{"formula": "bixbyite indium oxide", "sg": "Ia-3", "case": "vacancy–Ga complex (V(In)–Ga(In)), charge 0, spin 1/2, on the In site with 6 O at a mean 2.19 Å and the In site with 6 O at a mean 2.19 Å, about C1 symmetry, nucleus: In with 6 O at 2.13 to 2.44 Å, 3.28 Å from the atom with the most spin", "xc": "DD-PBE0 on HSE06 geometries", "remark": "the isotropic part lacks core polarization", "isotropic ¹¹⁵In hyperfine coupling a [MHz]": -31.8, "axial ¹¹⁵In hyperfine coupling b (A∥ = a + 2b) [MHz]": 0.76}